Calculated properties

* (100)-oriented Si$_{0.5}$Ge$_{0.5}$ in the 2×1 dimer reconstruction with one chemisorbed H at every dimer atom, surface Si atom (bonded to 3 Ge, and to O of the adsorbate; level with the adsorbate-free surface's top heavy atom) beside reacted acetone (turned into C3H7O (with H from the slab, on Si)), coverage = 0.82/nm2: r2SCAN+rVV10 (remark: one random arrangement of the alloy; other products may be lower) length of the shortest silicon–germanium bond 2.39 Å, largest bonded Si–Ge distance 2.44 Å, Si–O(ads) bond length 1.65 Å